First-principles data

Crystal & Case & Theory & Remark & Result \\
\hline
substitutional F at the O site in a-InGaZnO with In:Ga:Zn = 2:2:1 & at an O site originally bonded to In at 2.05 Å, In at 2.07 Å, In at 2.14 Å, Fermi level at the conduction band minimum, against ½F2 and ½O2 & hybrid DFT (HSE06) & a learned potential made the glass; not checked against measurements; one site in one model & energy of formation for charge state +1 -1.03 eV \\
HfAl$_2$O$_5$ (amorphous) & reaction Al-O + NH3 → Al-NH2 + H-O of one molecule with one Al-O bond, at one 1.79 Å bond picked as typical, with the attacked Al bonded to 4 O, and the leaving O to 1 Al and 2 Hf at angles of 120° and 128° to the bond & PBE0-D3(BJ) on r2SCAN+rVV10 geometries & a learned potential made the glass & theoretical supercell bandgap at the Γ point prior to insertion of the molecule 6.43 eV; theoretical zone-centre energy gap of the cell before the neighbouring molecule reacts 6.38 eV \\